## Be-Zr co-doped wurtzite GaN with 16.7% Be and 16.7% Zr on the cation sites, zero stress, one Ga₃₂Be₈Zr₈N₄₈ special quasirandom structure (SQS), single-domain
HSE06 results
remark: the same calculation in r2SCAN+rVV10 missed its lab check
piezoelectric modulus d33: 10.3 pm/V
piezoelectric modulus d31: -3.9 pm/V
piezoelectric modulus d15: -1.7 pm/V
d33,f with in-plane substrate clamping, along c: 7.04 pm/V

## wurtzite-structure ZnS with 16.7% of its cation sites occupied by Ca, zero stress, one Zn₄₀Ca₈S₄₈ special quasirandom structure (SQS), single-domain
LDA results
remark: not checked against measurements; uncertain, as one strain is very soft; functionals disagree widely
piezoelectric modulus d33: 21.8 pm/V

## wurtzite AlN with Zn on 25% of the cation sites and Mo on 8.33% of the cation sites, stress-free, one quasi-random Al32Zn12Mo4N48 cell, single domain
HSE06 results
remark: the same calculation in r2SCAN+rVV10 missed its lab check
piezoelectric modulus d33: 5.5 pm/V
piezoelectric modulus d31: -2.1 pm/V
piezoelectric modulus d15: -2.6 pm/V
d33,f with in-plane substrate clamping, along c: 4.13 pm/V

## wurtzite-structure Al₀.₇₅Sc₀.₂₅N with 12.5% anion-site occupancy by oxygen and 4.17% charge-compensating metal-site vacancies, zero stress, one Al₃₄Sc₁₂N₄₂O₆ special quasirandom structure (SQS), single-domain
r²SCAN+rVV10 results
remark: this method missed its lab check
piezoelectric modulus d33: 13.2 pm/V
piezoelectric modulus d31: -4.8 pm/V
piezoelectric modulus d15: -2.4 pm/V
d33,f with in-plane substrate clamping, along c: 8.48 pm/V

## Mg-Sn co-doped wurtzite GaN with 4.17% Mg and 4.17% Sn on the cation sites, zero stress, one Ga₄₄Mg₂Sn₂N₄₈ special quasirandom structure (SQS), single-domain
r2SCAN results
remark: the same calculation in r2SCAN+rVV10 missed its lab check
piezoelectric modulus d33: 2.9 pm/V
piezoelectric modulus d31: -1.5 pm/V
piezoelectric modulus d15: -3.2 pm/V
d33,f with in-plane substrate clamping, along c: 2.12 pm/V

## wurtzite-structure Al₀.₆₇Sc₀.₃₃N with 16.7% of its cation sites occupied by Gd, zero stress, one Al₂₄Sc₁₆Gd₈N₄₈ special quasirandom structure (SQS), single-domain
HSE06 results
remark: the same calculation in r2SCAN+rVV10 missed its lab check
piezoelectric modulus d33: 33.5 pm/V
piezoelectric modulus d31: -12.8 pm/V
piezoelectric modulus d15: -2.8 pm/V
d33,f with in-plane substrate clamping, along c: 15.22 pm/V

## Zn-Sn co-doped wurtzite GaN with 8.33% Zn and 8.33% Sn on the cation sites, zero stress, one Ga₄₀Zn₄Sn₄N₄₈ special quasirandom structure (SQS), single-domain
PBEsol results
remark: the same calculation in r2SCAN+rVV10 missed its lab check
piezoelectric modulus d33: 3.5 pm/V
piezoelectric modulus d31: -1.8 pm/V
piezoelectric modulus d15: -3.8 pm/V
d33,f with in-plane substrate clamping, along c: 2.53 pm/V

## Ba-doped polar orthorhombic Hf₀.₅Zr₀.₅O₂ (Pca2₁) with Ba on 3.12% of cation sites and charge-compensating vacancies on 1.56% of O sites, 0 GPa, Zr₁₆Hf₁₅BaO₆₃ quasirandom supercell, single configuration, single domain, 1-axis on the long axis, 3-axis on the polarization vector as defined from cubic fluorite
r²SCAN+rVV10 results
remark: not checked against measurements
piezoelectric modulus d33: -2.4 pm/V
piezoelectric modulus d31: -2.4 pm/V
piezoelectric modulus d32: -3.3 pm/V
piezoelectric modulus d15: -2.9 pm/V
piezoelectric modulus d24: 6.8 pm/V
d33,f with in-plane substrate clamping, along c: -4.17 pm/V

## wurtzite AlN with Zn on 18.8% of the cation sites and compensating vacancies on 6.25% of the N sites, stress-free, one quasi-random Al39Zn9N45 cell, single domain
r2SCAN results
remark: the same calculation in r2SCAN+rVV10 missed its lab check
piezoelectric modulus d33: 6.0 pm/V
piezoelectric modulus d31: -2.4 pm/V
piezoelectric modulus d15: -3.0 pm/V
d33,f with in-plane substrate clamping, along c: 4.43 pm/V

## Fe-doped polar orthorhombic HfO₂ (Pca2₁) with Fe on 18.8% of cation sites and charge-compensating vacancies on 4.69% of O sites, 0 GPa, Hf₂₆Fe₆O₆₁ quasirandom supercell, single configuration, single domain, 1-axis on the long axis, 3-axis on the polarization vector as defined from cubic fluorite
r²SCAN+rVV10 results
remark: not checked against measurements
piezoelectric modulus d33: -3.0 pm/V
piezoelectric modulus d31: -4.7 pm/V
piezoelectric modulus d32: -1.9 pm/V
piezoelectric modulus d15: -2.5 pm/V
piezoelectric modulus d24: 7.2 pm/V
d33,f with in-plane substrate clamping, along c: -4.52 pm/V

## Ge-alloyed polar Pca2₁ Hf₀.₅Zr₀.₅O₂ with Ge on 3.12% of cation sites, 0 GPa, Zr₁₆Hf₁₅GeO₆₄ quasirandom supercell, single configuration, single domain, 1-axis on the long axis, 3-axis on the polarization vector as defined from cubic fluorite
LDA results
remark: not checked against measurements
piezoelectric modulus d33: -2.9 pm/V
piezoelectric modulus d31: -1.8 pm/V
piezoelectric modulus d32: -2.3 pm/V
piezoelectric modulus d15: -2.3 pm/V
piezoelectric modulus d24: 9.1 pm/V
d33,f with in-plane substrate clamping, along c: -4.30 pm/V

## Mg-doped wurtzite Al₀.₆₇Sc₀.₃₃N with 12.5% cation substitution and compensating N vacancies on 4.17% of N sites, zero stress, one Al₂₆Sc₁₆Mg₆N₄₆ special quasirandom structure (SQS), single-domain
r2SCAN results
remark: the same calculation in r2SCAN+rVV10 missed its lab check
piezoelectric modulus d33: 33.9 pm/V
piezoelectric modulus d31: -11.6 pm/V
piezoelectric modulus d15: -2.4 pm/V
d33,f with in-plane substrate clamping, along c: 16.97 pm/V

## wurtzite GaN with O on 12.5% of the anion sites and compensating vacancies on 4.17% of the cation sites, stress-free, Ga46N42O6 cell, single domain
HSE06 results
remark: the same calculation in r2SCAN+rVV10 missed its lab check
piezoelectric modulus d33: 2.9 pm/V
piezoelectric modulus d31: -1.5 pm/V
piezoelectric modulus d15: -3.3 pm/V
d33,f with in-plane substrate clamping, along c: 2.15 pm/V

## Ni-doped polar orthorhombic ZrO₂ (Pca2₁) with Ni on 3.12% of cation sites and charge-compensating vacancies on 1.56% of O sites, 0 GPa, Zr₃₁NiO₆₃ quasirandom supercell, single configuration, single domain, 1-axis on the long axis, 3-axis on the polarization vector as defined from cubic fluorite
HSE06 results
remark: not checked against measurements
piezoelectric modulus d33: -1.3 pm/V
piezoelectric modulus d31: -4.1 pm/V
piezoelectric modulus d32: -2.5 pm/V
piezoelectric modulus d15: -3.9 pm/V
piezoelectric modulus d24: 7.4 pm/V
d33,f with in-plane substrate clamping, along c: -3.16 pm/V

## Zn-doped wurtzite Al₀.₇₅Sc₀.₂₅N with 12.5% cation substitution and compensating N vacancies on 4.17% of N sites, zero stress, one Al₃₀Sc₁₂Zn₆N₄₆ special quasirandom structure (SQS), single-domain
HSE06 results
remark: the same calculation in r2SCAN+rVV10 missed its lab check
piezoelectric modulus d33: 18.4 pm/V
piezoelectric modulus d31: -6.5 pm/V
piezoelectric modulus d15: -2.5 pm/V
d33,f with in-plane substrate clamping, along c: 11.23 pm/V

## polar orthorhombic (Pca21) HfO₂ with Al on 3.12% of the cation sites and Ta on 3.12% of the cation sites, 0 GPa, Hf₃₀AlTaO₆₄ quasirandom supercell, single configuration, single domain, 1-axis on the long axis, 3-axis on the polarization vector as defined from cubic fluorite
LDA results
remark: not checked against measurements
piezoelectric modulus d33: -2.5 pm/V
piezoelectric modulus d31: -2.3 pm/V
piezoelectric modulus d32: -1.8 pm/V
piezoelectric modulus d15: -2.4 pm/V
piezoelectric modulus d24: 7.7 pm/V
d33,f with in-plane substrate clamping, along c: -3.81 pm/V

## Ce-alloyed polar Pca2₁ Hf₀.₂₅Zr₀.₇₅O₂ with Ce on 6.25% of cation sites, 0 GPa, Zr₂₃Hf₇Ce₂O₆₄ quasirandom supercell, single configuration, single domain, 1-axis on the long axis, 3-axis on the polarization vector as defined from cubic fluorite
PBEsol results
remark: not checked against measurements
piezoelectric modulus d33: -2.8 pm/V
piezoelectric modulus d31: -2.1 pm/V
piezoelectric modulus d32: -2.8 pm/V
piezoelectric modulus d15: -2.5 pm/V
piezoelectric modulus d24: 9.2 pm/V
d33,f with in-plane substrate clamping, along c: -4.44 pm/V

## Ga-doped polar orthorhombic Hf₀.₅Zr₀.₅O₂ (Pca2₁) with Ga on 6.25% of cation sites and charge-compensating vacancies on 1.56% of O sites, 0 GPa, Hf₁₅Zr₁₅Ga₂O₆₃ quasirandom supercell, single configuration, single domain, 1-axis on the long axis, 3-axis on the polarization vector as defined from cubic fluorite
HSE06 results
remark: not checked against measurements
piezoelectric modulus d33: -1.0 pm/V
piezoelectric modulus d31: -5.2 pm/V
piezoelectric modulus d32: -2.2 pm/V
piezoelectric modulus d15: -5.5 pm/V
piezoelectric modulus d24: 10.1 pm/V
d33,f with in-plane substrate clamping, along c: -2.90 pm/V

## polar orthorhombic (Pca21) ZrO₂ with Sc on 6.25% of the cation sites and Ta on 6.25% of the cation sites, 0 GPa, Zr₂₈Sc₂Ta₂O₆₄ quasirandom supercell, single configuration, single domain, 1-axis on the long axis, 3-axis on the polarization vector as defined from cubic fluorite
r2SCAN results
remark: not checked against measurements
piezoelectric modulus d33: -1.8 pm/V
piezoelectric modulus d31: -4.7 pm/V
piezoelectric modulus d32: -2.8 pm/V
piezoelectric modulus d15: -4.2 pm/V
piezoelectric modulus d24: 8.6 pm/V
d33,f with in-plane substrate clamping, along c: -3.95 pm/V

## wurtzite-structure AlN with 83.3% of its cation sites occupied by Ga, zero stress, one Ga₄₀Al₈N₄₈ special quasirandom structure (SQS), single-domain
LDA results
remark: the same calculation in r2SCAN+rVV10 missed its lab check
piezoelectric modulus d33: 3.0 pm/V
piezoelectric modulus d31: -1.6 pm/V
piezoelectric modulus d15: -3.5 pm/V
d33,f with in-plane substrate clamping, along c: 2.22 pm/V

## wurtzite-phase AlN in which 2.08% vacancies on the cation sublattice are compensated by 2.08% vacancies on the nitrogen sublattice, unstrained single-domain Al₄₇N₄₇ supercell
HSE06 results
piezoelectric modulus d33: 6.1 pm/V
piezoelectric modulus d31: -2.4 pm/V
piezoelectric modulus d15: -2.7 pm/V
d33,f with in-plane substrate clamping, along c: 4.59 pm/V

## ZnO (wurtzite), Al content 12.5% of cation sites, compensating cation vacancies 6.25% of cation sites, zero stress, one Zn₃₉Al₆O₄₈ special quasirandom structure (SQS), single-domain
PBEsol results
remark: the same calculation in r2SCAN+rVV10 missed its lab check
piezoelectric modulus d33: 13.2 pm/V
piezoelectric modulus d31: -6.4 pm/V
piezoelectric modulus d15: -12.4 pm/V
d33,f with in-plane substrate clamping, along c: 6.89 pm/V

## Li-Al co-doped wurtzite ZnO with 4.17% Li and 4.17% Al on the cation sites, zero stress, one Zn₄₄Li₂Al₂O₄₈ special quasirandom structure (SQS), single-domain
r2SCAN results
remark: the same calculation in r2SCAN+rVV10 missed its lab check
piezoelectric modulus d33: 11.4 pm/V
piezoelectric modulus d31: -5.6 pm/V
piezoelectric modulus d15: -12.4 pm/V
d33,f with in-plane substrate clamping, along c: 5.84 pm/V

## wurtzite-structure AlN with 8.33% of its cation sites occupied by Ga, zero stress, one Al₄₄Ga₄N₄₈ special quasirandom structure (SQS), single-domain
LDA results
remark: the same calculation in r2SCAN+rVV10 missed its lab check
piezoelectric modulus d33: 5.4 pm/V
piezoelectric modulus d31: -2.3 pm/V
piezoelectric modulus d15: -3.2 pm/V
d33,f with in-plane substrate clamping, along c: 4.09 pm/V